With DFT-PBEsol, we obtain for LaTaGe (lanthanum tantalum germanide) (space group P4/nmm) (remark: without LO-TO splitting) a maximum zone-center phonon frequency (no LO-TO splitting) of 220 cm^-1.

Calculations on a zinc substitutional on copper in a sheet of CuC₄N₂H₄Cl₂ (1 in 4) with r²SCAN+D3(BJ)-ATM yield a theoretical largest eigenvalue gap in the neighborhood of the Fermi level of 1.160 eV and a theoretical highest occupied to lowest unoccupied eigenvalue gap of 1.160 eV.

With HSE06+D3(BJ), we obtain for a bismuth substitutional on selenium (site 3 of 4) in ordered GaTe₀.₃₇₅Se₀.₅S₀.₁₂₅ (space group P1) (1 in 8) a theoretical largest eigenvalue gap in the neighborhood of the Fermi level of 0.448 eV and a theoretical highest occupied to lowest unoccupied eigenvalue gap of 0.000 eV.

Calculations on an aluminum substitutional on carbon in Cs₂MgFeC₆N₆ (space group Fm3̄m) (1 in 12) with DFT-PBEsol yield a theoretical largest eigenvalue gap in the neighborhood of the Fermi level of 2.567 eV and a theoretical highest occupied to lowest unoccupied eigenvalue gap of 0.261 eV.

Calculations on the (11-20) surface of InMnGaF6 (space group P312) (8.1 Å film) with DFT-r2SCAN yield an electron affinity χ of 2.72 eV.

With DFT-HSE06, we obtain for a silicon substitutional on indium in Au₅InGe (gold indium germanide) (space group P4/mmm) (1 in 4) (remark: doubtful: it includes the strain energy of another functional's geometry) a substitution energy of 1.21 eV.

Calculations on ordered IrI₂.₅Br₀.₅ (space group Cm) with r²SCAN+rVV10 (remark: doubtful) yield a reciprocal of the direction-averaged inverse hole effective mass of 1.635 m_e.

Calculations on a thin (100)-oriented layer of RbO₂ (rubidium oxide) (about 10 Å thick, with Ba for the outermost Rb) with DFT-r2SCAN yield a D(E) averaged from about 0.2 eV below to about 0.2 eV above EF of 1.821 states/eV per atom.

With DFT-HSE06, we obtain for a lead substitutional on tantalum in intermetallic Ta₂Co (space group I4/mcm) (6.25% Pb) a D(E) averaged from about 0.4 eV below to about 0.4 eV above EF of 0.642 states/eV per atom.

With r²SCAN+D3(BJ), we obtain for a 2D form of UO₂F₂ (space group R3̄m) (4 layers) an ionization potential of 9.13 eV.

Calculations on Y₃NpSb₄ (yttrium neptunium antimonide) (space group Pm3̄m) with PET-OMat-S (machine-learned potential) yield an average volume per atom of 30.1 Å³/atom.

Calculations on a zinc substitutional on cobalt in Y₂CoPtC (yttrium cobalt platinum carbide) (space group P4/mmm) (1 in 6) with MS0 yield a D(E) averaged from about 0.4 eV below to about 0.4 eV above EF of 0.483 states/eV per atom.

Calculations on a neutral vacant indium site (site 3 of 5) in In₅GaN₆ (indium gallium nitride) (space group Cm) (36-atom cell) with DFT (LDA) yield a total magnetization of the cell of 2.991 Bohr magnetons and a maximum spin magnetic moment on a single atom of 0.768 Bohr magnetons.

Calculations on a neutral vacant iridium site in Cu3Au-type ScIr₃ (32-atom cell) with DFT-PBEsol yield a D(E) averaged from about 0.4 eV below to about 0.4 eV above EF of 0.903 states/eV per atom.

Calculations on the (110) surface of intermetallic Y₅PdAl₄ (space group P4/mmm) (10.0 Å film) with PET-MAD-S 1.6 (machine-learned potential) yield a surface energy of 1.18 J m-2.

Calculations on beta-tridymite SiO₂ with DFT-PBEsol yield a ΔEf of -2.87 eV atom⁻¹. In the lab, SiO2 (phase not stated) shows a formation enthalpy of -910.9 kJ/mol (298.15 K, solid).

Calculations on a neutral vacant bismuth site in Bi₂FeAlO₆ (bismuth iron aluminum oxide) (space group R3̄) (40-atom cell) with DFT-r2SCAN (remark: not the ground state) yield a mean radial displacement of the defect's first coordination shell (positive outward) of 0.206 Å and a maximum atomic displacement in the host lattice of 0.262 Å.

Calculations on intermetallic Co₂Ir₃Al₅ (space group C2/m) with DFT-PBEsol yield an average volume per atom of 12.6 Å³/atom.

With DFT-r2SCAN, we obtain for a calcium substitutional on strontium (14-fold site) in Sr₁₀Si₁₀O (space group C2/m) (1 in 20) a unit cell dimension a of 18.50 Å, a b lattice parameter of 12.85 Å, a c of 4.805 Å, a mean distance between the dopant and its 2 nearest neighbours of 2.321 Å and a volumetric strain based on volume per atom of -0.928 %.

Calculations on a neutral vacant vanadium site in Hf₂VAuC (hafnium vanadium gold carbide) (space group P4/mmm) (30-atom cell) with DFT-r2SCAN yield a mean radial displacement of the defect's first coordination shell (positive outward) of -0.036 Å and a maximum atomic displacement in the host lattice of 0.057 Å.

Calculations on a neutral tantalum-on-tungsten antisite defect (site 1 of 2) in ordered TaWS₂.₅Se₁.₅ (space group P3m1) (36-atom cell) with OFR2 yield a D(E) averaged from about 0.4 eV below to about 0.4 eV above EF of 0.438 states/eV per atom.

With r²SCAN+rVV10, we obtain for a neutral vacant rhodium site in intermetallic CaYRh₂ (space group P4/mmm) (32-atom cell, from the pure elements) a formation enthalpy of 1.01 eV.

With DFT-PBEsol, we obtain for YLu3Si4 (space group Cm) a ΔEf of -0.87 eV atom⁻¹.

Calculations on a neutral Sr-on-In antisite (14-fold site) in SrIn5 (space group P6/mmm) (36-atom cell, Sr-rich) with BEEF-vdW (remark: doubtful: it includes the strain energy of another functional's geometry) yield a formation enthalpy of -1.11 eV.